Task: estimate the DFT-r2SCAN result for PaTa$_{2}$ (I4/mmm).
Answer: ΔH$_{f}$ 0.07 eV/atom

Q: What does DFT-HSE06 give for GaTaO3 (R3m)?
A: The ΔH$_{f}$ is -2.16 eV/atom.

Task: estimate the r2SCAN+rVV10 result for Ba8Ag2SnTe5 (I4/mmm).
Answer: ΔH$_{f}$ -1.36 eV/atom

Q: What does r2SCAN+U give for cubic perovskite SrCrO3 (Pm-3m)?
A: The ΔH$_{f}$ is -2.62 eV/atom.

Task: estimate the DFT-PBEsol result for RbNa9Pt14Cu5Au (C2/m).
Answer: ΔH$_{f}$ -0.19 eV/atom

Q: What does DFT-r2SCAN give for Li5Ta6Se12 (Cm)?
A: The ΔH$_{f}$ is -1.07 eV/atom.

Q: What does r2SCANh give for Ga$_{16}$Al$_{15}$Ge$_{2}$As$_{31}$ (R3m)?
A: The ΔH$_{f}$ is -0.53 eV/atom.

Task: estimate the HSE06+D3 result for ThSn2S4 (P2/c).
Answer: ΔH$_{f}$ -1.20 eV/atom

Q: What does DFT-r2SCAN give for NbCo$_{4}$Zn$_{4}$ (I4/mmm)?
A: The ΔH$_{f}$ is -0.04 eV/atom.

Q: What does r2SCAN+rVV10 give for Ta2WMo2O14 (C2/m)?
A: The ΔH$_{f}$ is -2.50 eV/atom.

Task: estimate the DFT-r2SCAN result for La$_{3}$BiO$_{2}$ (I4/mmm).
Answer: ΔH$_{f}$ -2.42 eV/atom

Q: What does r2SCAN+rVV10 give for chalcopyrite MgGeAs$_{2}$?
A: The ΔH$_{f}$ is -0.34 eV/atom.

Q: What does DFT-r2SCAN give for CaHf$_{6}$WO$_{16}$ (P1) (no spin)?
A: The ΔH$_{f}$ is -3.51 eV/atom.

Task: estimate the DFT-r2SCAN result for Cs$_{2}$RbLuH$_{6}$ (Amm2).
Answer: ΔH$_{f}$ -0.32 eV/atom

Task: estimate the DFT-r2SCAN result for Ba$_{3}$Nb$_{8}$HO$_{13}$ (Cmmm).
Answer: ΔH$_{f}$ -2.60 eV/atom

Task: estimate the DFT-r2SCAN result for Mg$_{3}$Zr$_{2}$S$_{5}$ (P6$_{3}$/mmc).
Answer: ΔH$_{f}$ -1.71 eV/atom

Task: estimate the DFT-r2SCAN result for Sr15PdSn8O32 (Pm).
Answer: ΔH$_{f}$ -2.52 eV/atom

Q: What does r2SCAN+U give for ZnMnTeO$_{6}$ (P4$_{2}$nm)?
A: The ΔH$_{f}$ is -1.52 eV/atom.

Task: estimate the r2SCAN+U result for CsNiO$_{2}$F (Ama2).
Answer: ΔH$_{f}$ -1.45 eV/atom

Q: What does r2SCAN+rVV10 give for BaAl2Sb2 (P63/mmc)?
A: The ΔH$_{f}$ is -0.57 eV/atom.

Q: What does DFT-r2SCAN give for Ti$_{3}$IrO (Cmcm)?
A: The ΔH$_{f}$ is -1.60 eV/atom.

Task: estimate the DFT-r2SCAN result for CaPm$_{31}$N$_{31}$S (P$\bar{1}$).
Answer: ΔH$_{f}$ -1.69 eV/atom

Q: What does DFT-r2SCAN give for Pt$_{7}$Al (P4/mbm)?
A: The ΔH$_{f}$ is -0.37 eV/atom.

Task: estimate the DFT-r2SCAN result for NdGeSbO$_{6}$ (P312).
Answer: ΔH$_{f}$ -2.33 eV/atom